Calculated properties

Compound	System	Method	Remark	Result
amorphous Si58Al33Sr9 oxide	-	r2SCAN+rVV10	a learned potential made the glass	mean Born charge of Al 2.69 e; mean Born charge of O -1.68 e; mean Born charge of Si 3.14 e; mean Born charge of Sr 2.46 e
melt-quenched amorphous Hf–O (33.3 at.% Hf and 66.7 at.% O)	Pt_i	HSE	this method failed its lab check; a learned potential made the glass	standard deviation of the (+2/0) trap level above EV among sites 0.15 eV
melt-quenched amorphous In0.5Al0.27Sn0.23O1.615	-	r2SCAN+rVV10	a learned potential made the glass	mean Born charge of Al 2.86 e; mean Born charge of In 3.28 e; mean Born charge of O -2.06 e; mean Born charge of Sn 3.97 e
melt-quenched amorphous Si0.5B0.45K0.05O1.7	-	r2SCAN+rVV10	a learned potential made the glass; the cells have voids	harmonic specific heat at 500 K 1.05 J/(g K); harmonic specific heat at 600 K 1.13 J/(g K)